Simulation summary

hydroxylated monoclinic HfO2(001), with 7.6 bridging OH per nm², band of the O-H stretch of hydrogen-bonded OH bonded to two Hf (the lower in wavenumber of 2 such; one mode per cell) at the reacting site after the step O-H* + O-HfCl3* → (O)2HfCl2* + HCl (earlier: HfCl4 binds at O-H and loses Cl as HCl; one surface proton had also moved), 1.1 nm² cell by r2SCAN+rVV10 (remark: such values missed their lab check in r2SCAN+rVV10; the product may have lower forms) -> harmonic frequency 3027 1/cm, ω_harm (D in place of H) 2208 1/cm